Calculated properties

r2SCAN predicts that substitutional Cd on the Al site in zinc-blende aluminum monophosphide (space group F-43m, no. 216) has a d_min(Cd–P), q = 0 of 2.49 angstrom, a Cd dopant offset from the lattice site at q = 0 of 0.06 angstrom, a d_min(Cd–P), q = -1 of 2.50 angstrom and a Cd dopant offset from the lattice site at q = -1 of 0.04 angstrom.